Simulation summary

HfZrIr in Fmmm, (210) surface plane
functional: DFT-r2SCAN
surface energy: 2.04 J/m2

SrMg2Ga2N4 in P4/m, (120) surface plane
functional: DFT-r2SCAN
remark: may be polar
surface energy: 1.41 J/m2

AlVO3 in R-3, (01-1) surface
functional: r²SCAN+U+rVV10
surface energy: 1.80 J/m2

HfRe2 in P6_3/mmc, (20-21) surface plane
functional: DFT-r2SCAN
surface energy: 3.19 J/m2

InSbO3 in Pna21, (100) surface
functional: DFT-r2SCAN
surface energy: 0.69 J/m2

ZrNb2C2 in Immm, (011) surface plane
functional: DFT-r2SCAN
surface energy: 2.54 J/m2

LiTaO3 in Pnma, (010) surface
functional: DFT-r2SCAN
surface energy: 0.70 J/m2

Ba3RuO6 in P2_1/c, (001) surface plane
functional: DFT-r2SCAN
remark: perhaps lowered by a distortion
surface energy: 0.60 J/m2

MnCoGa in P-3m1, (01-12) surface plane
functional: DFT-r2SCAN
surface energy: 1.59 J/m2

Pt5ZnSi in P4/mmm, (112) surface plane
functional: DFT-r2SCAN
surface energy: 1.63 J/m2

Ti5Sn4 in P6_3/mcm, (10-10) surface plane
functional: DFT-r2SCAN
surface energy: 1.25 J/m2

ScAuGe in P6_3mc, (10-12) surface plane
functional: DFT-r2SCAN
surface energy: 1.26 J/m2

ZrCoNi in Imma, (103) surface plane
functional: DFT-r2SCAN
surface energy: 2.21 J/m2

palmierite-type Ba3Nb2O8 in R-3m, (01-12) surface
functional: DFT-r2SCAN
surface energy: 0.66 J/m2

NiRhSn4 in P4/mmm, (100) surface plane, spin polarization neglected
functional: DFT-r2SCAN
surface energy: 0.81 J/m2

Ru5Si3 in Pbam, (010) surface plane
functional: DFT-PBEsol
surface energy: 2.59 J/m2